HSE gives amorphous InGaZnO4 (quenching rate = 270 K/ps) with one O atom replaced by Cl (remark: a learned potential made the glass; not checked against measurements; the sites that gave a value needn't be typical) a standard deviation over sites of the reaction energy for filling the O vacancy from ½Cl2 (charge 0 when empty, +1 when filled, Fermi level at the CBM) of 0.53 eV and a standard deviation over sites of the reaction energy for filling the O vacancy from ½Cl2 (charge +2 when empty, +1 when filled, Fermi level at the CBM) of 1.00 eV.